{"formula": "ZnInGaO₄", "sg": "R3m", "case": "Fe on the Ga site (Fe_Ga), 300 K, relaxation time approx., ordered approximant, 1e20 defects/cc, each with charge +1 and 4 unpaired e⁻, excl. free-carrier scattering", "xc": "HSE06 (partly with r²SCAN force constants) + T-matrix and Boltzmann transport", "remark": "the same calculation in r2SCAN missed its lab check on dopants that give free carriers; the defect's scattering is probably a little low; leaves out scattering by the defect's spin or reorientation; the change in the bonds probably reaches beyond the atoms calculated; the real, disordered material conducts heat much less well", "upper cutoff frequency for 50% of the cumulative phonon thermal conductivity [THz]": 1.8, "Λ_ph at 50% cumulative κ_ph [nm]": 180}
{"formula": "amorphous SiO₂ surface with OH at an areal density of 4.1 nm⁻²", "case": "surface Si atom (bonded to 4 O; 1.7 Å below the surface's top heavy atom; one of 7 alike)", "xc": "r²SCAN on r²SCAN+rVV10 geometries", "remark": "one small patch, and a learned potential made the glass; the surface is metastable, as it has a lower form", "Bader effective charge of silicon in the ground state [e]": 3.23, "net Bader charge of the core-ionized silicon atom, core-hole charge included [e]": 3.49, "initial-state ΔBE(Si 2p3/2) range across like atoms (max − min) [eV]": 0.70}